Q: What does r2SCAN-D4//ωB97X-D3(BJ) give for the gas-phase dissociative ionization e⁻ + MgCp(NCO) → MgCp⁺ + NCO + 2 e⁻ (remark: not checked against measurements)?
A: The 0 K thermochemical threshold energy is 11.32 eV.